| crystal | functional | remark | rate constant k_ex(25 °C) per path for exchange with a surface atom [s⁻¹] | rate constant k_ex(100 °C) per path for exchange with a surface atom [s⁻¹] | rate constant k_ex(250 °C) per path for exchange with a surface atom [s⁻¹] | rate constant k_ex(400 °C) per path for exchange with a surface atom [s⁻¹] |
|---|---|---|---|---|---|---|
| a single Ru adatom on Cu(100) with Au in a quarter of its top layer | transition-state theory on r2SCAN+rVV10 | not checked against measurements; the adatom is metastable, as it's lower once it enters or rearranges the surface; the added element's arrangement is assumed; the prefactor is assumed, and may be tenfold off | 61000 | 2.3e+06 | 1.5e+08 | 1.5e+09 |